Calculated properties

optB88-vdW//rev-vdW-DF2 gives the reaction Zn(C<sub>2</sub>H<sub>5</sub>)<sub>2</sub>* → Zn(C<sub>2</sub>H<sub>5</sub>)* + C<sub>2</sub>H<sub>5</sub>* on Ir(111) precovered with 3.1 acac per nm² (1.61 nm² cell, acac: acetylacetonate) (remark: the same calculation in rev-vdW-DF2 missed its lab check on clean surfaces' barriers; the layer has a lower arrangement that the search missed; the layer rearranges into a higher form than its reference, and a lower one may exist; the search may have missed a lower arrangement of the layer; getting through the layer probably has a higher barrier; it binds differently on the clean surface; the clean surface's cell may differ in width) a TS energy shift, covered minus clean surface, gas-referenced of 1.80 eV.
RPBE//rev-vdW-DF2 gives the surface reaction (CH<sub>3</sub>)<sub>3</sub>CNH<sub>2</sub>* → CH<sub>3</sub>C(CH<sub>2</sub>)(CH<sub>3</sub>)NH<sub>2</sub>* + H* over Ru(0001) in the presence of 2.5 adsorbed acac groups per nm² (1.59 nm² cell, acac: acetylacetonate) (remark: the clean surface's cell may differ in width) a TS energy shift, covered minus clean surface, gas-referenced of 0.70 eV.
RPBE//rev-vdW-DF2 gives the reaction N2H4* → 2 NH2* on Mo(110) precovered with 1.1 PhMe per nm² (periodic surface cell of 1.75 square nanometres) (remark: the clean surface's cell may differ in width) a TS energy shift, covered minus clean surface, gas-referenced of 0.24 eV.
RPBE//rev-vdW-DF2 gives the reaction O2* → 2 O* on Rh(111) precovered with 2.5 Me-amd per nm² (1.57 nm² cell, Me-amd: N,N'-dimethylacetamidinate) (remark: the clean surface's value is doubtful; the clean surface's cell may differ in width) a TS energy shift, covered minus clean surface, gas-referenced of -0.15 eV.